DFT results

compound; case; method; remark; binding energy (positive if bound) relative to a free H atom (charge +1 before and after) [eV]
an O vacancy with added H near the interface of amorphous SiO2 on amorphous InGaZnO4 (model 2); 0.5 Å into the amorphous InGaZnO4 from interface 1; HSE; "one site in one model; includes a wider rearrangement of the stack; not checked against measurements"; 3.35